Calculated properties

Compound & Space group & Case & Theory & Result & observed \\
\hline
AlSb & F-43m & temperature: 300, grain: 20 & Boltzmann equation in PET-MAD, on a structure that the potential relaxed and DFT didn't & mean lattice thermal conductivity at 300 K by the Boltzmann equation in a learned potential 45.66 W/(m K); lattice thermal conductivity in its best direction at 300 K by the Boltzmann equation in a learned potential 45.66 W/(m K); lattice thermal conductivity in its worst direction at 300 K by the Boltzmann equation in a learned potential 45.66 W/(m K); ratio of the best direction's lattice thermal conductivity to the worst's at 300 K by the Boltzmann equation in a learned potential 1.00; mean lattice thermal conductivity with one isotope of each element at 300 K by the Boltzmann equation in a learned potential 46.93 W/(m K); mean width of the phonons, as a share of their frequency, at 300 K by the Boltzmann equation in a learned potential 0.24 % & thermal conductivity 0.6 W/(cm K) (298 K, lattice part) \\
barium scandium antimonide (Ba3ScSb3) & #12 & temperature: 300 & Boltzmann equation in PET-MAD, on a structure that the potential relaxed and DFT didn't & mean lattice thermal conductivity at 300 K by the Boltzmann equation in a learned potential 0.61 W/(m K); lattice thermal conductivity in its best direction at 300 K by the Boltzmann equation in a learned potential 0.71 W/(m K); lattice thermal conductivity in its worst direction at 300 K by the Boltzmann equation in a learned potential 0.48 W/(m K); ratio of the best direction's lattice thermal conductivity to the worst's at 300 K by the Boltzmann equation in a learned potential 1.48; mean lattice thermal conductivity with one isotope of each element at 300 K by the Boltzmann equation in a learned potential 0.61 W/(m K); mean width of the phonons, as a share of their frequency, at 300 K by the Boltzmann equation in a learned potential 3.13 % & - \\
LuVNi2SnSi & #115 & temperature: 300 & Boltzmann equation in PET-MAD, on a structure that the potential relaxed and DFT didn't & mean lattice thermal conductivity at 300 K by the Boltzmann equation in a learned potential 9.99 W/(m K); lattice thermal conductivity in its best direction at 300 K by the Boltzmann equation in a learned potential 10.56 W/(m K); lattice thermal conductivity in its worst direction at 300 K by the Boltzmann equation in a learned potential 8.84 W/(m K); ratio of the best direction's lattice thermal conductivity to the worst's at 300 K by the Boltzmann equation in a learned potential 1.19; mean lattice thermal conductivity with one isotope of each element at 300 K by the Boltzmann equation in a learned potential 10.13 W/(m K); mean width of the phonons, as a share of their frequency, at 300 K by the Boltzmann equation in a learned potential 0.94 % & - \\
aluminum vanadium oxide (AlVO4) & #63 & temperature: 300 & Boltzmann equation in PET-MAD, on a structure that the potential relaxed and DFT didn't & mean lattice thermal conductivity at 300 K by the Boltzmann equation in a learned potential 21.99 W/(m K); lattice thermal conductivity in its best direction at 300 K by the Boltzmann equation in a learned potential 25.29 W/(m K); lattice thermal conductivity in its worst direction at 300 K by the Boltzmann equation in a learned potential 18.70 W/(m K); ratio of the best direction's lattice thermal conductivity to the worst's at 300 K by the Boltzmann equation in a learned potential 1.35; mean lattice thermal conductivity with one isotope of each element at 300 K by the Boltzmann equation in a learned potential 22.02 W/(m K); mean width of the phonons, as a share of their frequency, at 300 K by the Boltzmann equation in a learned potential 0.95 % & - \\
CsTiMoAsO8 & P3 & temperature: 300 & Boltzmann equation in PET-MAD, on a structure that the potential relaxed and DFT didn't & mean lattice thermal conductivity at 300 K by the Boltzmann equation in a learned potential 1.00 W/(m K); lattice thermal conductivity in its best direction at 300 K by the Boltzmann equation in a learned potential 1.25 W/(m K); lattice thermal conductivity in its worst direction at 300 K by the Boltzmann equation in a learned potential 0.50 W/(m K); ratio of the best direction's lattice thermal conductivity to the worst's at 300 K by the Boltzmann equation in a learned potential 2.49; mean lattice thermal conductivity with one isotope of each element at 300 K by the Boltzmann equation in a learned potential 1.01 W/(m K); mean width of the phonons, as a share of their frequency, at 300 K by the Boltzmann equation in a learned potential 6.25 % & - \\
YVB2O6 & #148 & temperature: 300, grain: 50 & Boltzmann equation in PET-OMat, on a structure that the potential relaxed and DFT didn't & mean lattice thermal conductivity at 300 K by the Boltzmann equation in a learned potential 8.14 W/(m K); lattice thermal conductivity in its best direction at 300 K by the Boltzmann equation in a learned potential 8.15 W/(m K); lattice thermal conductivity in its worst direction at 300 K by the Boltzmann equation in a learned potential 8.11 W/(m K); ratio of the best direction's lattice thermal conductivity to the worst's at 300 K by the Boltzmann equation in a learned potential 1.00; mean lattice thermal conductivity with one isotope of each element at 300 K by the Boltzmann equation in a learned potential 8.21 W/(m K); mean width of the phonons, as a share of their frequency, at 300 K by the Boltzmann equation in a learned potential 1.63 % & - \\
MgAl2GeAs4 & I-42m & temperature: 300 & Boltzmann equation in PET-MAD, on a structure that the potential relaxed and DFT didn't & mean lattice thermal conductivity at 300 K by the Boltzmann equation in a learned potential 28.49 W/(m K); lattice thermal conductivity in its best direction at 300 K by the Boltzmann equation in a learned potential 28.97 W/(m K); lattice thermal conductivity in its worst direction at 300 K by the Boltzmann equation in a learned potential 27.53 W/(m K); ratio of the best direction's lattice thermal conductivity to the worst's at 300 K by the Boltzmann equation in a learned potential 1.05; mean lattice thermal conductivity with one isotope of each element at 300 K by the Boltzmann equation in a learned potential 29.03 W/(m K); mean width of the phonons, as a share of their frequency, at 300 K by the Boltzmann equation in a learned potential 0.44 % & - \\
potassium copper oxide (K3CuO4) & #13 & temperature: 300 & Boltzmann equation in PET-MAD, on a structure that the potential relaxed and DFT didn't & mean lattice thermal conductivity at 300 K by the Boltzmann equation in a learned potential 1.38 W/(m K); lattice thermal conductivity in its best direction at 300 K by the Boltzmann equation in a learned potential 1.71 W/(m K); lattice thermal conductivity in its worst direction at 300 K by the Boltzmann equation in a learned potential 1.20 W/(m K); ratio of the best direction's lattice thermal conductivity to the worst's at 300 K by the Boltzmann equation in a learned potential 1.42; mean lattice thermal conductivity with one isotope of each element at 300 K by the Boltzmann equation in a learned potential 1.38 W/(m K); mean width of the phonons, as a share of their frequency, at 300 K by the Boltzmann equation in a learned potential 6.33 % & - \\
Li2Be2SiS5 & #5 & temperature: 300 & Boltzmann equation in PET-MAD, on a structure that the potential relaxed and DFT didn't & mean lattice thermal conductivity at 300 K by the Boltzmann equation in a learned potential 15.56 W/(m K); lattice thermal conductivity in its best direction at 300 K by the Boltzmann equation in a learned potential 19.03 W/(m K); lattice thermal conductivity in its worst direction at 300 K by the Boltzmann equation in a learned potential 13.35 W/(m K); ratio of the best direction's lattice thermal conductivity to the worst's at 300 K by the Boltzmann equation in a learned potential 1.43; mean lattice thermal conductivity with one isotope of each element at 300 K by the Boltzmann equation in a learned potential 15.79 W/(m K); mean width of the phonons, as a share of their frequency, at 300 K by the Boltzmann equation in a learned potential 0.82 % & - \\
Na2PbNiO4 & C2/c & temperature: 300 & Boltzmann equation in PET-OMat, on a structure that the potential relaxed and DFT didn't & mean lattice thermal conductivity at 300 K by the Boltzmann equation in a learned potential 3.05 W/(m K); lattice thermal conductivity in its best direction at 300 K by the Boltzmann equation in a learned potential 3.28 W/(m K); lattice thermal conductivity in its worst direction at 300 K by the Boltzmann equation in a learned potential 2.90 W/(m K); ratio of the best direction's lattice thermal conductivity to the worst's at 300 K by the Boltzmann equation in a learned potential 1.13; mean lattice thermal conductivity with one isotope of each element at 300 K by the Boltzmann equation in a learned potential 3.05 W/(m K); mean width of the phonons, as a share of their frequency, at 300 K by the Boltzmann equation in a learned potential 2.84 % & - \\
LuBiAl2Mo2O12 & #4 & temperature: 300 & Boltzmann equation in PET-MAD, on a structure that the potential relaxed and DFT didn't & mean lattice thermal conductivity at 300 K by the Boltzmann equation in a learned potential 2.92 W/(m K); mean lattice thermal conductivity with one isotope of each element at 300 K by the Boltzmann equation in a learned potential 2.93 W/(m K); mean width of the phonons, as a share of their frequency, at 300 K by the Boltzmann equation in a learned potential 2.39 %; share of the lattice thermal conductivity that is tunnelling between modes at 300 K by the Boltzmann equation in a learned potential 24.88 %; share of the heat-carrying phonons' scattering that is by four-phonon collisions at 300 K by the Boltzmann equation in a learned potential 4.7 %; free path beyond which half of the heat is carried at 300 K by the Boltzmann equation in a learned potential 21.1 nm & - \\
CuFeRh4O8 & F-43m & temperature: 300 & Boltzmann equation in PET-OMat, on a structure that the potential relaxed and DFT didn't & mean lattice thermal conductivity at 300 K by the Boltzmann equation in a learned potential 9.40 W/(m K); lattice thermal conductivity in its best direction at 300 K by the Boltzmann equation in a learned potential 9.40 W/(m K); lattice thermal conductivity in its worst direction at 300 K by the Boltzmann equation in a learned potential 9.40 W/(m K); ratio of the best direction's lattice thermal conductivity to the worst's at 300 K by the Boltzmann equation in a learned potential 1.00; mean lattice thermal conductivity with one isotope of each element at 300 K by the Boltzmann equation in a learned potential 9.44 W/(m K); mean width of the phonons, as a share of their frequency, at 300 K by the Boltzmann equation in a learned potential 1.21 % & - \\
gold aluminum telluride (AuAlTe2) & #72 & temperature: 300 & Boltzmann equation in PET-MAD, on a structure that the potential relaxed and DFT didn't & mean lattice thermal conductivity at 300 K by the Boltzmann equation in a learned potential 1.18 W/(m K); lattice thermal conductivity in its best direction at 300 K by the Boltzmann equation in a learned potential 1.80 W/(m K); lattice thermal conductivity in its worst direction at 300 K by the Boltzmann equation in a learned potential 0.34 W/(m K); ratio of the best direction's lattice thermal conductivity to the worst's at 300 K by the Boltzmann equation in a learned potential 5.28; mean lattice thermal conductivity with one isotope of each element at 300 K by the Boltzmann equation in a learned potential 1.19 W/(m K); mean width of the phonons, as a share of their frequency, at 300 K by the Boltzmann equation in a learned potential 6.24 % & - \\
calcium tin oxide (Ca2SnO4) & #61 & temperature: 300 & Boltzmann equation in PET-MAD, on a structure that the potential relaxed and DFT didn't & mean lattice thermal conductivity at 300 K by the Boltzmann equation in a learned potential 6.16 W/(m K); lattice thermal conductivity in its best direction at 300 K by the Boltzmann equation in a learned potential 6.48 W/(m K); lattice thermal conductivity in its worst direction at 300 K by the Boltzmann equation in a learned potential 5.90 W/(m K); ratio of the best direction's lattice thermal conductivity to the worst's at 300 K by the Boltzmann equation in a learned potential 1.10; mean lattice thermal conductivity with one isotope of each element at 300 K by the Boltzmann equation in a learned potential 6.22 W/(m K); mean width of the phonons, as a share of their frequency, at 300 K by the Boltzmann equation in a learned potential 1.85 % & - \\
potassium silver oxide (KAgO2) & #47 & temperature: 300 & Boltzmann equation in PET-MAD, on a structure that the potential relaxed and DFT didn't & mean lattice thermal conductivity at 300 K by the Boltzmann equation in a learned potential 10.98 W/(m K); lattice thermal conductivity in its best direction at 300 K by the Boltzmann equation in a learned potential 26.17 W/(m K); lattice thermal conductivity in its worst direction at 300 K by the Boltzmann equation in a learned potential 3.04 W/(m K); ratio of the best direction's lattice thermal conductivity to the worst's at 300 K by the Boltzmann equation in a learned potential 8.60; mean lattice thermal conductivity with one isotope of each element at 300 K by the Boltzmann equation in a learned potential 11.09 W/(m K); mean width of the phonons, as a share of their frequency, at 300 K by the Boltzmann equation in a learned potential 2.01 % & - \\
Al3SbTe3 & #38 & temperature: 300 & Boltzmann equation in PET-MAD, on a structure that the potential relaxed and DFT didn't & mean lattice thermal conductivity at 300 K by the Boltzmann equation in a learned potential 3.94 W/(m K); lattice thermal conductivity in its best direction at 300 K by the Boltzmann equation in a learned potential 6.67 W/(m K); lattice thermal conductivity in its worst direction at 300 K by the Boltzmann equation in a learned potential 2.15 W/(m K); ratio of the best direction's lattice thermal conductivity to the worst's at 300 K by the Boltzmann equation in a learned potential 3.10; mean lattice thermal conductivity with one isotope of each element at 300 K by the Boltzmann equation in a learned potential 4.04 W/(m K); mean width of the phonons, as a share of their frequency, at 300 K by the Boltzmann equation in a learned potential 0.90 % & - \\
Li2BeSiS4 & P-42c & temperature: 300 & Boltzmann equation in PET-MAD, on a structure that the potential relaxed and DFT didn't & mean lattice thermal conductivity at 300 K by the Boltzmann equation in a learned potential 16.25 W/(m K); lattice thermal conductivity in its best direction at 300 K by the Boltzmann equation in a learned potential 16.28 W/(m K); lattice thermal conductivity in its worst direction at 300 K by the Boltzmann equation in a learned potential 16.23 W/(m K); ratio of the best direction's lattice thermal conductivity to the worst's at 300 K by the Boltzmann equation in a learned potential 1.00; mean lattice thermal conductivity with one isotope of each element at 300 K by the Boltzmann equation in a learned potential 16.50 W/(m K); mean width of the phonons, as a share of their frequency, at 300 K by the Boltzmann equation in a learned potential 0.79 % & - \\
Zn3Al2Si7Se4 & P-4m2 & temperature: 300, grain: 20 & Boltzmann equation in PET-MAD, on a structure that the potential relaxed and DFT didn't & mean lattice thermal conductivity at 300 K by the Boltzmann equation in a learned potential 13.94 W/(m K); lattice thermal conductivity in its best direction at 300 K by the Boltzmann equation in a learned potential 16.94 W/(m K); lattice thermal conductivity in its worst direction at 300 K by the Boltzmann equation in a learned potential 7.93 W/(m K); ratio of the best direction's lattice thermal conductivity to the worst's at 300 K by the Boltzmann equation in a learned potential 2.14; mean lattice thermal conductivity with one isotope of each element at 300 K by the Boltzmann equation in a learned potential 14.63 W/(m K); mean width of the phonons, as a share of their frequency, at 300 K by the Boltzmann equation in a learned potential 0.62 % & - \\
GaPON2 & #9 & temperature: 300 & Boltzmann equation in PET-MAD, on a structure that the potential relaxed and DFT didn't & mean lattice thermal conductivity at 300 K by the Boltzmann equation in a learned potential 19.40 W/(m K); lattice thermal conductivity in its best direction at 300 K by the Boltzmann equation in a learned potential 22.14 W/(m K); lattice thermal conductivity in its worst direction at 300 K by the Boltzmann equation in a learned potential 17.15 W/(m K); ratio of the best direction's lattice thermal conductivity to the worst's at 300 K by the Boltzmann equation in a learned potential 1.29; mean lattice thermal conductivity with one isotope of each element at 300 K by the Boltzmann equation in a learned potential 19.54 W/(m K); mean width of the phonons, as a share of their frequency, at 300 K by the Boltzmann equation in a learned potential 0.94 % & - \\
barium gadolinium bismuth oxide (Ba2GdBiO6) & #12 & temperature: 300 & Boltzmann equation in PET-OMat, on a structure that the potential relaxed and DFT didn't & mean lattice thermal conductivity at 300 K by the Boltzmann equation in a learned potential 1.83 W/(m K); lattice thermal conductivity in its best direction at 300 K by the Boltzmann equation in a learned potential 2.14 W/(m K); lattice thermal conductivity in its worst direction at 300 K by the Boltzmann equation in a learned potential 1.66 W/(m K); ratio of the best direction's lattice thermal conductivity to the worst's at 300 K by the Boltzmann equation in a learned potential 1.28; mean lattice thermal conductivity with one isotope of each element at 300 K by the Boltzmann equation in a learned potential 1.83 W/(m K); mean width of the phonons, as a share of their frequency, at 300 K by the Boltzmann equation in a learned potential 5.13 % & - \\
magnesium gallium oxide (MgGa2O4) & #227 & temperature: 300 & Boltzmann equation in PET-MAD, on a structure that the potential relaxed and DFT didn't & mean lattice thermal conductivity at 300 K by the Boltzmann equation in a learned potential 20.77 W/(m K); lattice thermal conductivity in its best direction at 300 K by the Boltzmann equation in a learned potential 20.77 W/(m K); lattice thermal conductivity in its worst direction at 300 K by the Boltzmann equation in a learned potential 20.77 W/(m K); ratio of the best direction's lattice thermal conductivity to the worst's at 300 K by the Boltzmann equation in a learned potential 1.00; mean lattice thermal conductivity with one isotope of each element at 300 K by the Boltzmann equation in a learned potential 21.06 W/(m K); mean width of the phonons, as a share of their frequency, at 300 K by the Boltzmann equation in a learned potential 1.47 % & thermal conductivity 16.26 W/(m K) (spinel, single crystal, 298 K) \\
ScAsO4 & #141 & temperature: 300 & Boltzmann equation in PET-MAD, on a structure that the potential relaxed and DFT didn't & mean lattice thermal conductivity at 300 K by the Boltzmann equation in a learned potential 10.64 W/(m K); lattice thermal conductivity in its best direction at 300 K by the Boltzmann equation in a learned potential 13.28 W/(m K); lattice thermal conductivity in its worst direction at 300 K by the Boltzmann equation in a learned potential 9.33 W/(m K); ratio of the best direction's lattice thermal conductivity to the worst's at 300 K by the Boltzmann equation in a learned potential 1.42; mean lattice thermal conductivity with one isotope of each element at 300 K by the Boltzmann equation in a learned potential 10.66 W/(m K); mean width of the phonons, as a share of their frequency, at 300 K by the Boltzmann equation in a learned potential 1.58 % & - \\
GaAlP2 & P-4m2 & temperature: 300, grain: 20 & Boltzmann equation in PET-MAD, on a structure that the potential relaxed and DFT didn't & mean lattice thermal conductivity at 300 K by the Boltzmann equation in a learned potential 48.10 W/(m K); lattice thermal conductivity in its best direction at 300 K by the Boltzmann equation in a learned potential 53.16 W/(m K); lattice thermal conductivity in its worst direction at 300 K by the Boltzmann equation in a learned potential 37.99 W/(m K); ratio of the best direction's lattice thermal conductivity to the worst's at 300 K by the Boltzmann equation in a learned potential 1.40; mean lattice thermal conductivity with one isotope of each element at 300 K by the Boltzmann equation in a learned potential 49.44 W/(m K); mean width of the phonons, as a share of their frequency, at 300 K by the Boltzmann equation in a learned potential 0.48 % & - \\
CaNi2TeO6 & #148 & temperature: 300 & Boltzmann equation in PET-OMat, on a structure that the potential relaxed and DFT didn't & mean lattice thermal conductivity at 300 K by the Boltzmann equation in a learned potential 10.07 W/(m K); lattice thermal conductivity in its best direction at 300 K by the Boltzmann equation in a learned potential 12.89 W/(m K); lattice thermal conductivity in its worst direction at 300 K by the Boltzmann equation in a learned potential 4.43 W/(m K); ratio of the best direction's lattice thermal conductivity to the worst's at 300 K by the Boltzmann equation in a learned potential 2.91; mean lattice thermal conductivity with one isotope of each element at 300 K by the Boltzmann equation in a learned potential 10.22 W/(m K); mean width of the phonons, as a share of their frequency, at 300 K by the Boltzmann equation in a learned potential 1.43 % & - \\
ordered Sn0.5Ge0.25Si0.25 & #122 & temperature: 300 & Boltzmann equation in PET-MAD, on a structure that the potential relaxed and DFT didn't & mean lattice thermal conductivity at 300 K by the Boltzmann equation in a learned potential 33.99 W/(m K); lattice thermal conductivity in its best direction at 300 K by the Boltzmann equation in a learned potential 34.67 W/(m K); lattice thermal conductivity in its worst direction at 300 K by the Boltzmann equation in a learned potential 32.64 W/(m K); ratio of the best direction's lattice thermal conductivity to the worst's at 300 K by the Boltzmann equation in a learned potential 1.06; mean lattice thermal conductivity with one isotope of each element at 300 K by the Boltzmann equation in a learned potential 37.85 W/(m K); mean width of the phonons, as a share of their frequency, at 300 K by the Boltzmann equation in a learned potential 0.51 % & - \\
ordered Ga0.5Al0.5BO3 & #148 & temperature: 300 & Boltzmann equation in PET-MAD, on a structure that the potential relaxed and DFT didn't & mean lattice thermal conductivity at 300 K by the Boltzmann equation in a learned potential 18.18 W/(m K); lattice thermal conductivity in its best direction at 300 K by the Boltzmann equation in a learned potential 18.33 W/(m K); lattice thermal conductivity in its worst direction at 300 K by the Boltzmann equation in a learned potential 17.87 W/(m K); ratio of the best direction's lattice thermal conductivity to the worst's at 300 K by the Boltzmann equation in a learned potential 1.03; mean lattice thermal conductivity with one isotope of each element at 300 K by the Boltzmann equation in a learned potential 18.52 W/(m K); mean width of the phonons, as a share of their frequency, at 300 K by the Boltzmann equation in a learned potential 0.90 % & - \\
SnGeSi4 & P-3m1 & temperature: 300 & Boltzmann equation in PET-MAD, on a structure that the potential relaxed and DFT didn't & mean lattice thermal conductivity at 300 K by the Boltzmann equation in a learned potential 36.41 W/(m K); lattice thermal conductivity in its best direction at 300 K by the Boltzmann equation in a learned potential 45.00 W/(m K); lattice thermal conductivity in its worst direction at 300 K by the Boltzmann equation in a learned potential 19.23 W/(m K); ratio of the best direction's lattice thermal conductivity to the worst's at 300 K by the Boltzmann equation in a learned potential 2.34; mean lattice thermal conductivity with one isotope of each element at 300 K by the Boltzmann equation in a learned potential 40.40 W/(m K); mean width of the phonons, as a share of their frequency, at 300 K by the Boltzmann equation in a learned potential 0.32 % & - \\
TlBaLaSc2Se2S4 & Cc & temperature: 300 & Boltzmann equation in PET-MAD, on a structure that the potential relaxed and DFT didn't & mean lattice thermal conductivity at 300 K by the Boltzmann equation in a learned potential 0.50 W/(m K); lattice thermal conductivity in its best direction at 300 K by the Boltzmann equation in a learned potential 0.70 W/(m K); lattice thermal conductivity in its worst direction at 300 K by the Boltzmann equation in a learned potential 0.37 W/(m K); ratio of the best direction's lattice thermal conductivity to the worst's at 300 K by the Boltzmann equation in a learned potential 1.90; mean lattice thermal conductivity with one isotope of each element at 300 K by the Boltzmann equation in a learned potential 0.50 W/(m K); mean width of the phonons, as a share of their frequency, at 300 K by the Boltzmann equation in a learned potential 6.35 % & - \\
magnesium zinc fluoride (Mg2ZnF6) & #162 & temperature: 300 & Boltzmann equation in PET-MAD, on a structure that the potential relaxed and DFT didn't & mean lattice thermal conductivity at 300 K by the Boltzmann equation in a learned potential 7.74 W/(m K); lattice thermal conductivity in its best direction at 300 K by the Boltzmann equation in a learned potential 8.08 W/(m K); lattice thermal conductivity in its worst direction at 300 K by the Boltzmann equation in a learned potential 7.05 W/(m K); ratio of the best direction's lattice thermal conductivity to the worst's at 300 K by the Boltzmann equation in a learned potential 1.15; mean lattice thermal conductivity with one isotope of each element at 300 K by the Boltzmann equation in a learned potential 7.82 W/(m K); mean width of the phonons, as a share of their frequency, at 300 K by the Boltzmann equation in a learned potential 2.00 % & - \\
MgZr2Ge2B2O12 & #5 & temperature: 300 & Boltzmann equation in PET-MAD, on a structure that the potential relaxed and DFT didn't & mean lattice thermal conductivity at 300 K by the Boltzmann equation in a learned potential 6.56 W/(m K); lattice thermal conductivity in its best direction at 300 K by the Boltzmann equation in a learned potential 7.15 W/(m K); lattice thermal conductivity in its worst direction at 300 K by the Boltzmann equation in a learned potential 6.15 W/(m K); ratio of the best direction's lattice thermal conductivity to the worst's at 300 K by the Boltzmann equation in a learned potential 1.16; mean lattice thermal conductivity with one isotope of each element at 300 K by the Boltzmann equation in a learned potential 6.64 W/(m K); mean width of the phonons, as a share of their frequency, at 300 K by the Boltzmann equation in a learned potential 1.36 % & - \\
CuCdGeSiAs3Te & #1 & temperature: 300 & Boltzmann equation in PET-MAD, on a structure that the potential relaxed and DFT didn't & mean lattice thermal conductivity at 300 K by the Boltzmann equation in a learned potential 5.41 W/(m K); lattice thermal conductivity in its best direction at 300 K by the Boltzmann equation in a learned potential 5.61 W/(m K); lattice thermal conductivity in its worst direction at 300 K by the Boltzmann equation in a learned potential 5.25 W/(m K); ratio of the best direction's lattice thermal conductivity to the worst's at 300 K by the Boltzmann equation in a learned potential 1.07; mean lattice thermal conductivity with one isotope of each element at 300 K by the Boltzmann equation in a learned potential 5.47 W/(m K); mean width of the phonons, as a share of their frequency, at 300 K by the Boltzmann equation in a learned potential 1.38 % & - \\
BaMgNiPtO6 & #162 & temperature: 300 & Boltzmann equation in PET-MAD, on a structure that the potential relaxed and DFT didn't & mean lattice thermal conductivity at 300 K by the Boltzmann equation in a learned potential 10.53 W/(m K); lattice thermal conductivity in its best direction at 300 K by the Boltzmann equation in a learned potential 14.13 W/(m K); lattice thermal conductivity in its worst direction at 300 K by the Boltzmann equation in a learned potential 3.34 W/(m K); ratio of the best direction's lattice thermal conductivity to the worst's at 300 K by the Boltzmann equation in a learned potential 4.23; mean lattice thermal conductivity with one isotope of each element at 300 K by the Boltzmann equation in a learned potential 11.20 W/(m K); mean width of the phonons, as a share of their frequency, at 300 K by the Boltzmann equation in a learned potential 0.85 % & - \\